compound	space group	functional	formation enthalpy [eV atom⁻¹]
orthorhombic Ni₇B	Pnma, orthorhombic	r2SCAN meta-GGA	-0.06